When aragonite-type NdBO3 is calculated with DD-r2SCANH (remark: 4f levels left out), the DD-r²SCANH Eg(min. direct) − Eg(fundamental) is 0.00 eV.
We ran DD-r2SCANH with spin-orbit coupling on AgMg2AlS4 (space group I-42m) and found that its DD-r²SCANH Eg(min. direct) − Eg(fundamental) is 0.21 eV.
When Ba6Mg7F26 (space group Immm) is calculated with DD-r2SCANH with spin-orbit coupling, the DD-r²SCANH Eg(min. direct) − Eg(fundamental) is 0.00 eV.
We ran DD-r2SCANH with spin-orbit coupling on olivine-type Lu2ZnS4 and found that its DD-r²SCANH Eg(min. direct) − Eg(fundamental) is 0.00 eV.
When LiAlSe2 (space group Pna21) is calculated with DD-r2SCANH with spin-orbit coupling, the DD-r²SCANH Eg(min. direct) − Eg(fundamental) is 0.00 eV.
When Ag2HgSiSe4 (space group I-4) is calculated with DD-r2SCANH with spin-orbit coupling, the DD-r²SCANH Eg(min. direct) − Eg(fundamental) is 0.02 eV.
We ran DD-r2SCANH with spin-orbit coupling on LiCu2SbS4 (space group I-42m) and found that its DD-r²SCANH Eg(min. direct) − Eg(fundamental) is 0.00 eV.
When orthorhombic Zr3N4 is calculated with DD-r2SCANH with spin-orbit coupling, the DD-r²SCANH Eg(min. direct) − Eg(fundamental) is 0.03 eV.
We ran DD-r2SCANH with spin-orbit coupling on SrScF5 (space group C2/c) and found that its DD-r²SCANH Eg(min. direct) − Eg(fundamental) is 0.02 eV.
When CsCuS4 (space group P212121) is calculated with DD-r2SCANH with spin-orbit coupling, the DD-r²SCANH Eg(min. direct) − Eg(fundamental) is 0.03 eV.
When CdAlSbS (space group R3m) is calculated with DD-r2SCANH with spin-orbit coupling, the DD-r²SCANH Eg(min. direct) − Eg(fundamental) is 0.00 eV.
When spinel MgGa2O4 is calculated with DD-r2SCANH with spin-orbit coupling, the DD-r²SCANH Eg(min. direct) − Eg(fundamental) is 0.00 eV.
When Zn2TeO5 (space group C2/c) is calculated with DD-r2SCANH with spin-orbit coupling, the DD-r²SCANH Eg(min. direct) − Eg(fundamental) is 0.16 eV.
When La2SiO4Se (space group Pbcm) is calculated with DD-r2SCANH with spin-orbit coupling, the DD-r²SCANH Eg(min. direct) − Eg(fundamental) is 0.09 eV.
When Sc2SnO5 (space group C2/c) is calculated with DD-r2SCANH with spin-orbit coupling, the DD-r²SCANH Eg(min. direct) − Eg(fundamental) is 0.00 eV.
When KSn2Se4 (space group Cm) is calculated with DD-r2SCANH with spin-orbit coupling, the DD-r²SCANH Eg(min. direct) − Eg(fundamental) is 0.18 eV.
When SrZn2P2 (space group P-3m1) is calculated with DD-r2SCANH with spin-orbit coupling, the DD-r²SCANH Eg(min. direct) − Eg(fundamental) is 0.25 eV.
We ran DD-r2SCANH with spin-orbit coupling on Sr-åkermanite (Sr2MgSi2O7) and found that its DD-r²SCANH Eg(min. direct) − Eg(fundamental) is 0.31 eV.
We ran DD-r2SCANH with spin-orbit coupling on SrHf4N6 (space group Cmcm) and found that its DD-r²SCANH Eg(min. direct) − Eg(fundamental) is 0.00 eV.
When 1T-ZrSe2 (space group P-3m1) is calculated with DD-r2SCANH with spin-orbit coupling, the DD-r²SCANH Eg(min. direct) − Eg(fundamental) is 0.76 eV.
When RbLiSe2O7 (space group P-1) is calculated with DD-r2SCANH with spin-orbit coupling, the DD-r²SCANH Eg(min. direct) − Eg(fundamental) is 0.00 eV.
When Sr2VO4Cl (space group Pbcm) is calculated with DD-r2SCANH with spin-orbit coupling, the DD-r²SCANH Eg(min. direct) − Eg(fundamental) is 0.00 eV.
We ran DD-r2SCANH with spin-orbit coupling on CuAlTeSe (space group I212121) and found that its DD-r²SCANH Eg(min. direct) − Eg(fundamental) is 0.00 eV.
We ran DD-r2SCANH with spin-orbit coupling on Ba2Hf3O8 (space group C2/m) and found that its DD-r²SCANH Eg(min. direct) − Eg(fundamental) is 0.06 eV.
When Ge2ON2 (space group Cmc21) is calculated with DD-r2SCANH with spin-orbit coupling, the DD-r²SCANH Eg(min. direct) − Eg(fundamental) is 0.13 eV.
When Rb2Pb2Se3 (space group C2/c) is calculated with DD-r2SCANH with spin-orbit coupling, the DD-r²SCANH Eg(min. direct) − Eg(fundamental) is 0.10 eV.
When Ca2SnO4 (space group Pbam) is calculated with DD-r2SCANH with spin-orbit coupling, the DD-r²SCANH Eg(min. direct) − Eg(fundamental) is 0.11 eV.
When La2Te4O11 (space group C2/c) is calculated with DD-r2SCANH with spin-orbit coupling, the DD-r²SCANH Eg(min. direct) − Eg(fundamental) is 0.16 eV.
We ran DD-r2SCANH with spin-orbit coupling on YSb3Se6 (space group P21/m) and found that its DD-r²SCANH Eg(min. direct) − Eg(fundamental) is 0.06 eV.
When stannite CuZn2InS4 (space group I-42m) is calculated with DD-r2SCANH with spin-orbit coupling, the DD-r²SCANH Eg(min. direct) − Eg(fundamental) is 0.00 eV.
When K2AgNbS4 (space group Fddd) is calculated with DD-r2SCANH with spin-orbit coupling, the DD-r²SCANH Eg(min. direct) − Eg(fundamental) is 0.00 eV.
When Ruddlesden-Popper Ba2ZrO4 (space group I4/mmm) is calculated with DD-r2SCANH with spin-orbit coupling, the DD-r²SCANH Eg(min. direct) − Eg(fundamental) is 0.16 eV.